Computed values

At the r2SCAN+rVV10 shifted to the HSE06 gap level, C12H14ClN5O2S (#2) shows a long-wavelength limit of the optical refractive index n∞ of 1.76, an ε_inf of 3.09, a refractive index at a wavelength of 589 nm of 1.80, a Δn (long-wavelength limit) of 0.349, a Δn at 589 nm of 0.389 and an Abbe number Vd of 26. According to r2SCAN shifted to the HSE06 gap, AgSi2BO6 (C2/c) has a long-wavelength limit of the optical refractive index n∞ of 1.65, an ε_inf of 2.71, a refractive index at a wavelength of 589 nm of 1.66, a Δn (long-wavelength limit) of 0.017, a Δn at 589 nm of 0.017 and an Abbe number Vd of 70. At the r2SCAN shifted to the HSE06 gap level, the potassium lithium zirconium selenide K2Li2ZrSe4 (#12) shows a long-wavelength limit of the optical refractive index n∞ of 2.41, an ε_inf of 5.80, a refractive index at a wavelength of 589 nm of 2.68, a Δn (long-wavelength limit) of 0.202, a Δn at 589 nm of 0.090 and a lowest photon energy with direct absorption coefficient α_dir ≥ 1 μm⁻¹ of 1.76 eV. At the r2SCAN shifted to the HSE06 gap level, Na5AgS3 (C2/c) shows a long-wavelength limit of the optical refractive index n∞ of 1.99, an ε_inf of 3.95, a refractive index at a wavelength of 589 nm of 2.12, a Δn (long-wavelength limit) of 0.033, a Δn at 589 nm of 0.069 and a lowest photon energy with direct absorption coefficient α_dir ≥ 1 μm⁻¹ of 2.60 eV. At the r2SCAN+U shifted to the HSE06 gap level, NbMnLaCaO6 (#7) shows a long-wavelength limit of the optical refractive index n∞ of 2.13, an ε_inf of 4.54, a refractive index at a wavelength of 589 nm of 2.20, a Δn (long-wavelength limit) of 0.025, a Δn at 589 nm of 0.029 and an Abbe number Vd of 21. At the r2SCAN+U shifted to the HSE06 gap level, the barium cadmium nickel fluoride BaCdNiF6 (#163) shows a long-wavelength limit of the optical refractive index n∞ of 1.50, an ε_inf of 2.24, a refractive index at a wavelength of 589 nm of 1.51, a Δn (long-wavelength limit) of 0.009, a Δn at 589 nm of 0.010 and an Abbe number Vd of 71. According to r2SCAN+U shifted to the HSE06 gap, the bismuth cobalt oxide BiCo3O8 (#4) has a long-wavelength limit of the optical refractive index n∞ of 2.68, an ε_inf of 7.17, a refractive index at a wavelength of 589 nm of 3.11, a Δn (long-wavelength limit) of 0.058, a Δn at 589 nm of 0.111 and a lowest photon energy with direct absorption coefficient α_dir ≥ 1 μm⁻¹ of 2.11 eV. At the r2SCAN+U shifted to the HSE06 gap level, Ca2MnPaO6 (P21/c) shows a long-wavelength limit of the optical refractive index n∞ of 2.01, an ε_inf of 4.04, a refractive index at a wavelength of 589 nm of 2.06, a Δn (long-wavelength limit) of 0.100, a Δn at 589 nm of 0.116 and an Abbe number Vd of 29. At the r2SCAN+rVV10 shifted to the HSE06 gap level, the rubidium holmium tin iodide RbHoSnI6 (#149) shows a long-wavelength limit of the optical refractive index n∞ of 2.10, an ε_inf of 4.40, a refractive index at a wavelength of 589 nm of 2.23, a Δn (long-wavelength limit) of 0.068, a Δn at 589 nm of 0.104 and an Abbe number Vd of 11. According to r2SCAN shifted to the HSE06 gap, Sr2CaB2O6 (#12) has a long-wavelength limit of the optical refractive index n∞ of 1.71, an ε_inf of 2.94, a refractive index at a wavelength of 589 nm of 1.73, a Δn (long-wavelength limit) of 0.066, a Δn at 589 nm of 0.069 and an Abbe number Vd of 62. According to r2SCAN shifted to the HSE06 gap, the barium lanthanum copper sulfide Ba2LaCu5S6 (#12) has a long-wavelength limit of the optical refractive index n∞ of 2.59, an ε_inf of 6.73, a refractive index at a wavelength of 589 nm of 2.85, a Δn (long-wavelength limit) of 0.089, a Δn at 589 nm of 0.106 and a lowest photon energy with direct absorption coefficient α_dir ≥ 1 μm⁻¹ of 2.36 eV. According to r2SCAN shifted to the HSE06 gap, the rubidium aluminum molybdenum oxide RbAlMo2O8 (#164) has a long-wavelength limit of the optical refractive index n∞ of 1.83, an ε_inf of 3.34, a refractive index at a wavelength of 589 nm of 1.87, a Δn (long-wavelength limit) of 0.037, a Δn at 589 nm of 0.038 and an Abbe number Vd of 30. At the r2SCAN shifted to the HSE06 gap level, PuBO3 (#11) shows a long-wavelength limit of the optical refractive index n∞ of 1.89, an ε_inf of 3.56, a refractive index at a wavelength of 589 nm of 1.93, a Δn (long-wavelength limit) of 0.108, a Δn at 589 nm of 0.119 and an Abbe number Vd of 25. At the r2SCAN+rVV10 shifted to the HSE06 gap level, NaPmTe2 (R-3m) shows a long-wavelength limit of the optical refractive index n∞ of 2.64, an ε_inf of 6.95, a refractive index at a wavelength of 589 nm of 3.01, a Δn (long-wavelength limit) of 0.172, a Δn at 589 nm of 0.316 and a lowest photon energy with direct absorption coefficient α_dir ≥ 1 μm⁻¹ of 2.77 eV. At the r2SCAN+rVV10 shifted to the HSE06 gap level, CsCmS2 (#166) shows a long-wavelength limit of the optical refractive index n∞ of 2.24, an ε_inf of 5.01, a refractive index at a wavelength of 589 nm of 2.36, a Δn (long-wavelength limit) of 0.103, a Δn at 589 nm of 0.143 and an Abbe number Vd of 12. At the r2SCAN+U shifted to the HSE06 gap level, NiB4O7 (#179) shows a long-wavelength limit of the optical refractive index n∞ of 1.74, an ε_inf of 3.02, a refractive index at a wavelength of 589 nm of 1.75, a Δn (long-wavelength limit) of 0.020, a Δn at 589 nm of 0.022 and an Abbe number Vd of 78.